Calculated properties

the Mo((CH<sub>3</sub>)<sub>3</sub>CN)2(N(CH<sub>3</sub>)<sub>2</sub>)2* → Mo((CH<sub>3</sub>)<sub>3</sub>CN)2(CH<sub>3</sub>NCH<sub>2</sub>)(N(CH<sub>3</sub>)<sub>2</sub>)* + H* step on Mo(321) with a preadsorbed NH layer of 9.0 nm⁻² (1.67 nm² cell) was studied in RPBE//rev-vdW-DF2 (remark: the layer rearranges into a higher form than its reference, and a lower one may exist; the search may have missed a lower arrangement of the layer; the clean surface's value is doubtful), where its ΔE<sub>a</sub>,app (covered − clean), with gas-phase reference states equals 1.23 eV.